Calculated properties

When chalcopyrite ZnSnAs2 (I-42d) is calculated with DFT-PBEsol, the a is 5.845 Å, the cell parameter along the c axis is 11.75 Å, the ρ is 5.527 g/cm3, the mean nearest-neighbor separation is 2.495 Å and the shortest Sn nearest-neighbor distance is 2.624 Å. Experiment gives it a = 5.851, c = 11.704 Å (chalcopyrite, 298 K) and a density of 5.53 g/cm³ (chalcopyrite, pycnometric).
When VCuLa₂S₆ (Fm3̄m) is calculated with SevenNet-0 (machine-learned potential), the G_H is 20.10 GPa, the aggregate Young's modulus Y (VRH) is 55.93 GPa, the elastic stiffness coefficient c11 is 117.2 GPa, the elastic stiffness coefficient c12 is 69.74 GPa, the elastic stiffness coefficient c44 is 17.98 GPa and the VRH Poisson's ratio is 0.391.
We ran DFT-PBE on CsCoCl3 (P63/mmc) and found that its formation energy from the elements is -1.22 eV/atom.
When ordered Sn₀.₅Ge₀.₅Se₀.₅Te₀.₅ (P4/mmm) is calculated with PET-MAD-S 1.6 (machine-learned potential) (remark: without LO-TO splitting), the top zone-centre optical mode is 107 1/cm.
When Ba2ZrTiO6 (Fm-3m) (-1.5% uniaxial strain along [110]) is calculated with DFT (LDA), the V/N is 13.1 A^3/atom.
When CoFeK₂Se₄ (C2) is calculated with MACE-MPA-0 (machine-learned potential), the formation energy from the elements is -0.63 eV/atom.
When ordered In₀.₅Al₀.₅N (P3m1) (uniaxial strain ε = +1.5% along [0001]) is calculated with DFT-PBEsol, the E_strained − E_unstrained is 2.459 meV atom⁻¹ and the applied uniaxial stress (σ > 0 for tension) is 4.280 GPa.
When V₄BaCs₂O₁₂ (P4/mmm) is calculated with TPSS, the formation energy from the elements is -2.47 eV/atom.